Relaxed structures from a DFT study of a Si vacancy near the interface of SiO2 on Si(001) (model 3)

They can include metastable forms and reference structures, such as a clean host or a free molecule. Learned potentials proposed many of the starting structures, and made any amorphous part.

A periodic cell (H6O69Si132, charge +3, net moment 1 μB), relaxed in r2SCAN:
207
Lattice="10.8886 0 0 0 10.8886 0 0.5359 0.1607 30.0152" pbc="T T T"
O 2.807 8.151 0.175
O 8.335 2.651 0.268
Si 4.362 4.08 0.612
Si 1.649 7.061 0.593
Si 3.927 9.279 0.615
Si 1.258 1.234 0.688
Si 7.431 7.32 0.74
Si 9.113 9.049 0.694
Si 7.24 1.525 0.753
Si 9.45 3.731 0.82
Si 2.802 5.37 1.88
Si 5.571 8.152 1.946
Si 5.645 2.724 2.048
Si 8.307 5.469 1.964
Si 0.061 8.166 1.967
Si 2.804 10.875 1.968
Si 8.288 10.785 2.095
Si 0.061 2.575 2.185
Si 4.214 1.326 3.319
Si 1.483 4.039 3.34
Si 4.213 6.71 3.265
Si 1.441 9.509 3.332
Si 6.966 4.103 3.378
Si 9.7 6.735 3.371
Si 6.836 9.503 3.408
Si 9.625 1.213 3.494
Si 2.849 2.673 4.707
Si 0.145 5.378 4.748
Si 5.546 5.399 4.736
Si 2.834 8.093 4.65
Si 8.268 8.1 4.706
Si 8.274 2.673 4.76
Si 0.126 10.779 4.823
Si 5.517 10.866 4.766
Si 1.495 1.3 6.088
Si 6.906 1.316 6.109
Si 4.205 4.012 6.093
Si 9.667 4.007 6.094
Si 1.507 6.748 6.076
Si 6.92 6.745 6.084
Si 4.165 9.449 6.063
Si 9.622 9.422 6.121
Si 8.284 5.36 7.439
Si 5.539 8.099 7.438
Si 5.551 2.648 7.484
Si 11.014 2.641 7.463
Si 2.852 5.385 7.461
Si 11.01 8.069 7.464
Si 2.823 10.802 7.452
Si 8.267 10.819 7.466
Si 4.192 1.25 8.815
Si 9.65 1.277 8.824
Si 1.496 3.994 8.803
Si 6.93 4.011 8.816
Si 4.209 6.741 8.835
Si 9.649 6.697 8.806
Si 1.47 9.445 8.822
Si 6.898 9.445 8.806
Si 8.263 8.062 10.135
Si 2.86 2.637 10.165
Si 8.275 2.638 10.187
Si 11.018 5.34 10.164
Si 5.585 5.369 10.187
Si 2.832 8.095 10.205
Si 5.512 10.756 10.195
Si 11.004 10.796 10.194
Si 6.889 1.244 11.496
Si 1.524 1.263 11.519
Si 4.223 4.003 11.526
Si 9.678 3.971 11.537
Si 1.49 6.683 11.526
Si 9.615 9.395 11.493
Si 6.94 6.726 11.559
Si 4.188 9.402 11.638
Si 10.955 8.011 12.842
Si 8.197 10.72 12.823
Si 5.537 2.611 12.907
Si 11.055 2.612 12.871
Si 2.879 5.353 12.901
Si 8.339 5.401 12.92
Si 5.55 7.976 13.004
Si 2.846 10.843 12.972
Si 9.616 1.184 14.043
Si 7.167 3.789 14.077
Si 1.427 9.36 14.14
Si 1.52 3.989 14.229
Si 6.841 9.456 14.301
Si 4.209 1.335 14.389
Si 4.259 6.547 14.429
Si 9.701 6.7 14.367
Si 10.853 10.646 15.434
Si 2.831 8.106 15.508
Si 8.46 2.569 15.554
Si 8.176 8.03 15.612
Si 3.096 2.986 15.689
Si 11.133 5.343 15.659
Si 5.577 10.864 15.729
O 1.01 0.747 16.205
Si 4.301 4.906 16.382
Si 10.158 3.586 16.82
Si 1.834 6.561 16.929
Si 3.997 9.56 16.891
Si 7.247 1.161 16.963
Si 9.315 9.695 17.024
O 2.424 2.574 17.166
Si 0.905 1.968 17.277
O 5.594 4.567 17.345
O 3.142 5.625 17.315
O 8.318 10.904 17.52
Si 7.216 7.43 17.572
H 3.061 10.466 17.614
O 6.73 2.215 18.106
H 9.646 3.916 18.162
O 1.198 7.204 18.275
O 10.047 8.947 18.264
Si 5.425 8.668 18.464
O 0.428 1.271 18.644
Si 6.308 3.722 18.574
O 7.618 4.606 18.988
O 9.739 6.428 19.102
Si 10.763 7.699 19.055
O 5.972 10.03 19.189
Si 8.156 6.108 19.319
O 4.919 7.621 19.609
O 5.329 3.567 19.828
Si 10.881 1.373 20.206
O 9.27 1.265 20.445
O 4.675 1.06 20.483
O 11.197 8.265 20.49
O 0.49 2.816 20.695
Si 5.597 10.645 20.658
O 7.824 6.485 20.843
Si 4.597 2.617 20.936
O 0.649 10.945 20.901
O 3.064 3.045 20.985
Si 4.623 7.867 21.207
O 6.974 0.19 21.349
O 1.557 5.162 21.384
Si 10.883 9.553 21.435
O 9.264 9.736 21.438
O 3.114 7.39 21.488
O 4.827 9.462 21.465
Si 8.556 0.305 21.561
Si 1.64 3.534 21.575
O 5.638 7.004 22.113
Si 2.366 6.215 22.315
Si 7.091 6.317 22.292
O 5.33 2.77 22.361
O 7.012 4.75 22.673
O 0.57 9.283 22.897
O 8.815 0.877 23.039
O 1.352 3.045 23.077
O 3.493 5.329 23.073
O 1.429 6.865 23.441
O 7.885 7.11 23.443
Si 6.213 3.568 23.455
H 1.84 3.409 23.824
Si 0.711 8.171 24.054
O 7.171 2.527 24.227
Si 8.071 1.196 24.434
O 5.272 4.248 24.584
Si 3.909 5.104 24.614
O 10.175 7.694 24.588
Si 8.667 7.257 24.853
O 7.16 10.805 24.889
O 2.697 4.224 25.255
O 1.54 8.816 25.255
O 4.094 6.521 25.354
O 9.244 1.476 25.508
O 8.649 5.814 25.607
O 5.469 8.79 25.691
O 8.013 8.422 25.77
Si 6.884 9.57 25.912
O 0.731 2.667 26.117
H 2.999 10.694 26.116
Si 4.585 7.632 26.424
Si 2.264 9.494 26.522
Si 10.135 2.215 26.621
Si 2.001 3.56 26.556
O 9.369 3.589 27.035
Si 8.947 5.156 27.053
O 3.309 8.371 27.098
O 3.093 2.621 27.286
O 5.266 4.151 27.418
O 6.89 10.2 27.411
O 1.595 4.764 27.549
O 5.458 6.829 27.544
O 1.154 9.922 27.634
O 10.349 1.136 27.83
O 5.334 1.444 27.756
O 10.148 6.016 27.759
O 7.601 5.276 27.934
Si 4.527 2.82 27.987
Si 6.013 5.422 28.117
Si 6.116 0.225 28.48
Si 0.57 5.491 28.549
Si 11.004 10.731 28.562
O 9.885 9.691 29.147
O 1.387 6.679 29.291
H 7.662 7.248 29.329
O 5.08 10.173 29.311
O 7.191 0.9 29.482
O 4.344 3.106 29.584
O 10.942 4.403 29.631
H 2.325 2.291 29.676
O 5.713 5.345 29.726
O 0.84 0.31 29.939

A periodic cell (H6O69Si132, charge +4), relaxed in r2SCAN:
207
Lattice="10.8886 0 0 0 10.8886 0 0.5359 0.1607 30.0152" pbc="T T T"
O 2.805 8.153 0.179
O 8.339 2.648 0.272
Si 4.359 4.077 0.588
Si 1.645 7.061 0.573
Si 3.928 9.282 0.599
Si 1.252 1.227 0.663
Si 7.24 1.522 0.733
Si 7.425 7.313 0.718
Si 9.105 9.044 0.669
Si 9.456 3.731 0.807
Si 2.803 5.369 1.881
Si 5.572 8.149 1.942
Si 5.639 2.719 2.043
Si 8.302 5.469 1.962
Si 0.054 8.168 1.966
Si 2.8 10.878 1.965
Si 8.292 10.78 2.094
Si 0.073 2.574 2.179
Si 4.213 1.322 3.313
Si 1.485 4.039 3.336
Si 4.211 6.711 3.254
Si 1.44 9.508 3.32
Si 6.962 4.098 3.365
Si 9.697 6.734 3.365
Si 6.839 9.498 3.402
Si 9.628 1.216 3.477
Si 2.849 2.671 4.712
Si 5.545 5.4 4.738
Si 2.834 8.093 4.657
Si 8.268 8.098 4.713
Si 8.273 2.673 4.764
Si 0.144 5.378 4.75
Si 0.124 10.777 4.824
Si 5.518 10.864 4.766
Si 1.494 1.298 6.087
Si 6.908 1.312 6.107
Si 4.207 4.011 6.091
Si 9.668 4.006 6.093
Si 1.506 6.746 6.076
Si 6.921 6.742 6.084
Si 4.167 9.448 6.062
Si 9.622 9.422 6.121
Si 8.285 5.358 7.446
Si 5.539 8.097 7.444
Si 5.554 2.648 7.49
Si 11.014 2.638 7.469
Si 2.853 5.384 7.468
Si 11.013 8.069 7.472
Si 2.825 10.801 7.459
Si 8.268 10.818 7.475
Si 4.193 1.252 8.817
Si 9.651 1.276 8.831
Si 1.498 3.993 8.807
Si 6.933 4.009 8.821
Si 4.21 6.74 8.84
Si 9.649 6.698 8.81
Si 1.472 9.444 8.828
Si 6.897 9.443 8.811
Si 8.265 8.06 10.145
Si 2.862 2.637 10.175
Si 8.277 2.636 10.195
Si 11.021 5.341 10.169
Si 5.588 5.368 10.193
Si 2.834 8.094 10.214
Si 5.511 10.752 10.2
Si 11.007 10.795 10.202
Si 6.889 1.241 11.501
Si 1.525 1.263 11.528
Si 4.224 4.006 11.533
Si 9.681 3.972 11.545
Si 1.491 6.683 11.534
Si 9.616 9.396 11.501
Si 6.938 6.726 11.567
Si 4.189 9.402 11.646
Si 8.196 10.717 12.83
Si 5.532 2.604 12.912
Si 11.059 2.614 12.88
Si 2.881 5.354 12.911
Si 8.348 5.41 12.926
Si 10.957 8.011 12.851
Si 5.551 7.977 13.014
Si 2.846 10.844 12.981
Si 9.615 1.186 14.047
Si 7.208 3.752 14.054
Si 1.427 9.361 14.149
Si 1.523 3.991 14.239
Si 6.843 9.455 14.311
Si 4.209 1.333 14.401
Si 4.259 6.549 14.437
Si 9.706 6.703 14.381
Si 10.855 10.65 15.446
Si 2.831 8.108 15.518
Si 8.468 2.568 15.578
Si 8.179 8.033 15.625
Si 3.1 2.988 15.701
Si 11.139 5.345 15.671
Si 5.577 10.862 15.738
O 1.018 0.762 16.193
Si 4.304 4.908 16.396
Si 10.168 3.59 16.836
Si 1.839 6.565 16.944
Si 3.997 9.56 16.901
Si 7.243 1.156 16.977
Si 9.322 9.701 17.038
O 2.43 2.574 17.177
Si 0.911 1.966 17.287
O 5.607 4.572 17.342
O 3.148 5.63 17.324
O 8.318 10.904 17.529
Si 7.222 7.43 17.585
H 3.06 10.468 17.619
O 6.73 2.218 18.11
H 9.646 3.917 18.174
O 1.201 7.209 18.285
O 10.045 8.943 18.275
Si 5.429 8.672 18.475
O 0.426 1.251 18.639
Si 6.31 3.726 18.582
O 7.624 4.606 18.991
O 9.746 6.425 19.11
Si 10.766 7.699 19.071
O 5.974 10.037 19.189
Si 8.164 6.104 19.331
O 4.927 7.621 19.613
O 5.325 3.574 19.828
Si 10.88 1.371 20.205
O 9.269 1.266 20.439
O 4.675 1.065 20.479
O 11.198 8.268 20.503
O 0.491 2.821 20.67
Si 5.596 10.652 20.661
O 7.822 6.489 20.847
Si 4.593 2.621 20.936
O 0.649 10.949 20.909
O 3.061 3.049 20.983
Si 4.623 7.871 21.211
O 6.973 0.197 21.351
O 1.554 5.17 21.368
Si 10.881 9.559 21.445
O 9.263 9.74 21.441
O 3.113 7.396 21.482
O 4.827 9.467 21.463
Si 8.555 0.311 21.559
Si 1.633 3.541 21.561
O 5.636 7.01 22.12
Si 2.363 6.219 22.304
Si 7.088 6.321 22.296
O 5.328 2.774 22.36
O 7.011 4.753 22.676
O 0.562 9.289 22.91
O 8.816 0.888 23.036
O 1.33 3.055 23.061
O 3.49 5.332 23.063
O 1.426 6.866 23.433
O 7.888 7.114 23.443
Si 6.21 3.571 23.454
H 1.825 3.411 23.807
Si 0.71 8.167 24.055
O 7.165 2.53 24.232
Si 8.066 1.199 24.428
O 5.268 4.253 24.582
Si 3.904 5.107 24.602
O 10.18 7.684 24.601
Si 8.669 7.256 24.851
O 7.157 10.804 24.88
O 2.692 4.223 25.244
O 1.544 8.805 25.26
O 4.082 6.519 25.353
O 9.233 1.472 25.513
O 8.64 5.81 25.605
O 5.469 8.786 25.677
O 8.015 8.419 25.77
Si 6.884 9.565 25.896
O 0.726 2.663 26.106
H 2.998 10.698 26.11
Si 4.585 7.632 26.412
Si 1.996 3.557 26.538
Si 2.27 9.494 26.516
Si 10.132 2.214 26.612
O 9.374 3.589 27.041
Si 8.942 5.153 27.047
O 3.319 8.378 27.102
O 3.086 2.619 27.277
O 5.262 4.151 27.413
O 6.885 10.194 27.4
O 1.591 4.759 27.539
O 5.46 6.83 27.537
O 1.164 9.921 27.639
O 5.332 1.446 27.75
O 10.352 1.14 27.83
O 10.139 6.018 27.759
O 7.6 5.269 27.938
Si 4.52 2.819 27.971
Si 6.012 5.423 28.102
Si 6.115 0.224 28.459
Si 0.568 5.492 28.53
Si 11.003 10.729 28.548
O 9.879 9.686 29.131
O 1.387 6.68 29.277
H 7.651 7.24 29.31
O 5.08 10.179 29.307
O 7.192 0.897 29.469
H 2.314 2.275 29.641
O 4.334 3.102 29.574
O 10.947 4.413 29.63
O 5.708 5.346 29.718
O 0.822 0.298 29.947

A periodic cell (H6O69Si132, net moment 2 μB), relaxed in r2SCAN:
207
Lattice="10.8886 0 0 0 10.8886 0 0.5359 0.1607 30.0152" pbc="T T T"
O 8.336 2.661 0.25
O 2.822 8.152 0.156
Si 4.386 4.09 0.636
Si 1.667 7.064 0.618
Si 3.937 9.279 0.63
Si 1.28 1.251 0.718
Si 9.141 9.065 0.732
Si 7.25 1.533 0.776
Si 9.448 3.733 0.835
Si 7.457 7.338 0.767
Si 2.817 5.375 1.869
Si 5.581 8.163 1.947
Si 5.668 2.735 2.047
Si 8.328 5.474 1.965
Si 0.089 8.168 1.967
Si 2.821 10.875 1.971
Si 8.297 10.801 2.094
Si 0.05 2.577 2.19
Si 4.229 1.336 3.325
Si 1.495 4.039 3.338
Si 4.229 6.712 3.277
Si 6.987 4.11 3.396
Si 9.72 6.741 3.377
Si 1.458 9.514 3.353
Si 6.848 9.514 3.414
Si 9.635 1.211 3.521
Si 2.852 8.097 4.645
Si 2.862 2.679 4.701
Si 0.162 5.381 4.745
Si 5.563 5.4 4.732
Si 8.283 8.108 4.697
Si 8.291 2.677 4.761
Si 0.145 10.787 4.825
Si 5.532 10.874 4.766
Si 1.511 1.311 6.097
Si 6.92 1.326 6.117
Si 4.219 4.017 6.096
Si 9.682 4.013 6.101
Si 1.523 6.754 6.079
Si 6.935 6.753 6.084
Si 9.636 9.428 6.124
Si 4.178 9.456 6.068
Si 8.297 5.369 7.436
Si 5.558 8.107 7.434
Si 0.142 2.65 7.464
Si 5.563 2.655 7.483
Si 2.868 5.39 7.454
Si 11.02 8.073 7.458
Si 2.84 10.813 7.451
Si 8.284 10.825 7.462
Si 4.211 1.257 8.823
Si 9.66 1.289 8.828
Si 1.514 4.007 8.805
Si 6.942 4.02 8.82
Si 4.223 6.749 8.835
Si 9.665 6.703 8.811
Si 1.48 9.453 8.817
Si 6.913 9.451 8.808
Si 8.278 8.066 10.139
Si 2.879 2.649 10.164
Si 8.288 2.648 10.188
Si 11.032 5.342 10.163
Si 5.597 5.381 10.187
Si 2.842 8.107 10.197
Si 5.538 10.763 10.197
Si 11.016 10.804 10.186
Si 1.534 1.275 11.512
Si 6.89 1.266 11.508
Si 4.24 4.012 11.536
Si 9.678 4.002 11.541
Si 1.495 6.702 11.526
Si 9.623 9.413 11.496
Si 6.957 6.727 11.569
Si 4.202 9.409 11.633
Si 11.055 2.617 12.848
Si 10.957 8.024 12.848
Si 8.208 10.737 12.822
Si 5.578 2.644 12.911
Si 2.894 5.378 12.895
Si 8.332 5.376 12.929
Si 5.563 7.987 13.001
Si 2.862 10.854 12.96
Si 9.631 1.198 14.055
Si 1.435 9.385 14.138
Si 1.518 4.004 14.197
Si 7.021 3.95 14.217
Si 6.865 9.45 14.295
Si 4.225 1.362 14.365
Si 4.264 6.576 14.443
Si 9.657 6.732 14.352
Si 10.913 10.703 15.437
Si 8.44 2.595 15.492
Si 2.838 8.136 15.505
Si 11.121 5.367 15.609
Si 3.106 3.022 15.656
Si 8.242 8.127 15.665
Si 5.592 10.88 15.703
O 1.093 0.848 16.136
Si 4.312 4.926 16.358
Si 10.135 3.611 16.771
Si 7.285 1.166 16.928
Si 1.829 6.566 16.89
Si 4.012 9.589 16.889
Si 9.386 9.73 16.942
Si 0.921 2.038 17.227
O 2.437 2.661 17.161
O 3.138 5.638 17.294
O 5.526 4.468 17.373
Si 7.036 7.28 17.467
O 8.353 10.91 17.482
H 3.078 10.512 17.594
O 6.749 2.168 18.122
H 9.657 3.96 18.123
O 1.163 7.167 18.25
O 10.06 8.972 18.231
Si 5.426 8.613 18.429
O 0.452 1.312 18.598
Si 6.306 3.671 18.57
O 7.598 4.566 19.007
Si 10.713 7.684 18.988
O 9.674 6.432 19.052
Si 8.074 6.122 19.229
O 5.98 9.961 19.21
O 4.841 7.619 19.608
O 5.346 3.505 19.854
Si 10.891 1.345 20.149
O 9.283 1.23 20.42
O 4.676 1.003 20.516
O 11.156 8.213 20.451
O 0.494 2.762 20.724
Si 5.611 10.589 20.655
O 7.783 6.481 20.794
O 0.658 10.898 20.818
Si 4.608 2.564 20.943
O 3.072 2.993 21.014
Si 4.598 7.847 21.197
O 6.985 0.159 21.354
O 1.562 5.119 21.383
Si 10.897 9.516 21.376
Si 8.567 0.288 21.544
O 3.085 7.387 21.525
O 4.843 9.428 21.506
O 9.284 9.722 21.468
Si 1.646 3.491 21.582
O 5.598 6.951 22.098
Si 7.07 6.293 22.234
Si 2.347 6.187 22.315
O 5.322 2.729 22.386
O 7.011 4.724 22.64
O 0.641 9.259 22.827
O 8.817 0.889 23.02
O 1.359 3.031 23.098
O 3.475 5.308 23.082
Si 6.217 3.557 23.441
O 1.384 6.813 23.441
O 7.848 7.08 23.414
H 1.856 3.408 23.831
Si 0.703 8.163 24.002
O 7.182 2.532 24.234
Si 8.086 1.2 24.421
O 10.131 7.762 24.501
O 5.289 4.256 24.573
Si 3.92 5.103 24.613
Si 8.649 7.261 24.804
O 7.178 10.808 24.888
O 1.52 8.79 25.224
O 2.72 4.223 25.277
O 4.108 6.529 25.336
O 9.269 1.484 25.486
O 8.7 5.827 25.574
O 7.987 8.405 25.744
O 5.457 8.812 25.702
Si 6.884 9.576 25.914
O 0.749 2.671 26.131
H 2.976 10.673 26.068
Si 4.581 7.637 26.42
Si 2.237 9.48 26.492
Si 10.145 2.22 26.617
Si 2.02 3.562 26.579
O 9.372 3.599 27.004
Si 8.969 5.172 27.032
O 3.286 8.362 27.072
O 3.113 2.62 27.3
O 5.284 4.152 27.41
O 6.905 10.207 27.409
O 5.448 6.829 27.537
O 1.61 4.769 27.562
O 1.124 9.923 27.586
O 10.173 6.016 27.744
O 10.343 1.137 27.818
O 5.351 1.441 27.752
O 7.608 5.307 27.884
Si 4.552 2.821 28.002
Si 6.023 5.428 28.116
Si 6.131 0.225 28.497
Si 0.582 5.493 28.57
Si 11.014 10.74 28.563
O 9.909 9.709 29.169
O 1.394 6.68 29.303
O 5.091 10.166 29.306
H 7.699 7.266 29.35
O 7.203 0.906 29.487
O 4.384 3.113 29.587
O 10.935 4.395 29.621
H 2.357 2.343 29.742
O 5.74 5.344 29.717
O 0.91 0.338 29.887

A periodic cell (H6O69Si132, charge +2), relaxed in r2SCAN:
207
Lattice="10.8886 0 0 0 10.8886 0 0.5359 0.1607 30.0152" pbc="T T T"
O 2.806 8.153 0.166
O 8.322 2.66 0.256
Si 4.37 4.092 0.626
Si 1.648 7.065 0.608
Si 3.924 9.28 0.622
Si 1.268 1.243 0.703
Si 9.124 9.065 0.726
Si 7.234 1.531 0.766
Si 9.438 3.734 0.823
Si 7.443 7.334 0.762
Si 2.803 5.378 1.872
Si 5.57 8.162 1.945
Si 5.653 2.738 2.046
Si 8.316 5.474 1.966
Si 0.072 8.171 1.969
Si 2.812 10.879 1.97
Si 8.284 10.802 2.095
Si 0.044 2.578 2.179
Si 4.216 1.339 3.322
Si 1.48 4.041 3.334
Si 4.216 6.716 3.272
Si 1.446 9.52 3.346
Si 6.972 4.115 3.392
Si 9.706 6.744 3.376
Si 6.834 9.515 3.411
Si 9.624 1.22 3.511
Si 2.842 8.105 4.646
Si 2.846 2.682 4.702
Si 0.151 5.385 4.747
Si 5.551 5.41 4.735
Si 8.269 8.112 4.7
Si 8.281 2.685 4.76
Si 0.134 10.796 4.822
Si 5.519 10.878 4.767
Si 1.499 1.314 6.102
Si 6.91 1.332 6.11
Si 4.202 4.024 6.087
Si 9.67 4.02 6.102
Si 1.515 6.76 6.074
Si 6.924 6.76 6.091
Si 9.629 9.436 6.115
Si 4.169 9.46 6.07
Si 8.291 5.379 7.446
Si 5.547 8.116 7.448
Si 5.55 2.666 7.473
Si 11.018 2.661 7.474
Si 2.859 5.398 7.456
Si 11.013 8.085 7.453
Si 2.829 10.813 7.46
Si 8.276 10.834 7.458
Si 4.203 1.27 8.814
Si 9.649 1.29 8.83
Si 1.501 4.023 8.811
Si 6.923 4.026 8.811
Si 4.217 6.746 8.842
Si 9.663 6.723 8.812
Si 1.475 9.444 8.825
Si 6.918 9.465 8.809
Si 8.28 8.084 10.148
Si 2.873 2.666 10.16
Si 8.256 2.653 10.185
Si 5.603 5.388 10.204
Si 11.029 5.378 10.18
Si 2.829 8.085 10.214
Si 5.536 10.787 10.192
Si 11.008 10.803 10.189
Si 1.531 1.284 11.492
Si 6.884 1.271 11.531
Si 4.234 4.02 11.541
Si 9.646 4.017 11.504
Si 9.628 9.42 11.516
Si 1.498 6.697 11.593
Si 6.968 6.741 11.577
Si 4.222 9.396 11.594
Si 11.018 2.64 12.79
Si 8.203 10.742 12.847
Si 10.954 8.045 12.902
Si 2.879 10.836 12.898
Si 5.546 2.666 12.954
Si 2.912 5.343 12.96
Si 8.363 5.419 12.963
Si 5.574 8.009 12.997
Si 9.623 1.245 14.033
Si 1.474 9.426 14.14
Si 7.111 3.894 14.167
Si 1.475 3.959 14.193
Si 6.898 9.426 14.316
Si 4.263 1.249 14.365
Si 4.301 6.596 14.445
Si 9.7 6.734 14.438
Si 10.961 10.802 15.397
Si 2.521 2.327 15.54
Si 2.856 8.175 15.526
Si 8.459 2.61 15.558
Si 0.328 5.361 15.681
Si 8.234 8.116 15.738
Si 5.635 10.835 15.74
O 1.152 1.156 16.01
Si 4.945 5.75 16.734
Si 10.084 3.715 16.867
Si 3.996 9.639 16.934
Si 7.303 1.146 16.965
Si 1.958 6.582 16.957
Si 9.45 9.759 16.952
O 2.394 2.737 17.163
O 5.482 4.274 17.257
Si 0.845 2.177 17.391
O 3.401 5.856 17.362
Si 6.791 7.201 17.425
H 3.031 10.622 17.509
O 8.402 10.916 17.494
O 6.774 2.123 18.165
H 9.577 4.058 18.203
O 10.176 9.005 18.197
O 1.164 7.093 18.283
Si 5.39 8.68 18.506
O 0.42 1.203 18.583
Si 6.274 3.625 18.552
O 9.557 6.508 18.94
O 7.535 4.579 18.956
Si 10.703 7.668 18.979
Si 7.973 6.144 19.205
O 6.016 9.984 19.27
O 4.791 7.661 19.643
O 5.306 3.498 19.822
Si 10.878 1.288 20.175
O 9.276 1.209 20.447
O 4.664 1.007 20.521
O 11.1 8.161 20.459
O 0.522 2.731 20.637
Si 5.604 10.607 20.719
O 7.735 6.486 20.771
O 0.645 10.841 20.817
Si 4.592 2.569 20.948
O 3.058 2.996 21.007
Si 4.561 7.861 21.247
O 6.971 0.181 21.418
O 1.536 5.11 21.371
Si 10.863 9.467 21.395
O 4.819 9.444 21.543
O 9.254 9.701 21.472
Si 8.559 0.275 21.59
Si 1.625 3.482 21.562
O 3.051 7.388 21.553
O 5.579 6.958 22.112
Si 7.052 6.297 22.239
Si 2.317 6.169 22.329
O 5.319 2.74 22.373
O 6.999 4.727 22.628
O 0.616 9.216 22.833
O 8.842 0.87 23.054
O 1.294 2.998 23.057
O 3.453 5.287 23.074
Si 6.212 3.56 23.442
O 7.853 7.082 23.398
O 1.349 6.776 23.456
H 1.768 3.36 23.814
Si 0.684 8.133 24.026
O 7.182 2.528 24.215
Si 8.073 1.194 24.44
O 10.114 7.747 24.533
O 5.277 4.254 24.567
Si 3.899 5.087 24.611
Si 8.627 7.253 24.811
O 7.15 10.806 24.884
O 1.517 8.776 25.226
O 2.699 4.199 25.262
O 4.079 6.516 25.332
O 9.237 1.474 25.522
O 8.661 5.816 25.576
O 7.955 8.399 25.737
O 5.427 8.806 25.691
Si 6.853 9.571 25.908
O 0.725 2.669 26.128
H 2.962 10.667 26.075
Si 4.557 7.628 26.414
Si 2.225 9.473 26.496
Si 10.127 2.22 26.634
Si 1.998 3.557 26.574
O 9.357 3.6 27.021
Si 8.944 5.17 27.036
O 3.268 8.352 27.08
O 3.087 2.62 27.309
O 5.261 4.151 27.413
O 6.879 10.201 27.404
O 1.592 4.774 27.55
O 5.431 6.827 27.53
O 1.107 9.914 27.588
O 10.149 6.022 27.741
O 10.339 1.146 27.843
O 5.332 1.444 27.756
O 7.59 5.304 27.899
Si 4.528 2.82 28.001
Si 6.003 5.428 28.111
Si 6.113 0.224 28.489
Si 0.563 5.498 28.555
Si 11.002 10.734 28.564
O 9.89 9.707 29.171
O 1.376 6.681 29.301
H 7.686 7.256 29.348
O 5.074 10.168 29.308
O 7.186 0.898 29.488
O 4.363 3.111 29.593
O 10.922 4.402 29.618
H 2.341 2.327 29.72
O 5.716 5.35 29.718
O 0.896 0.312 29.903
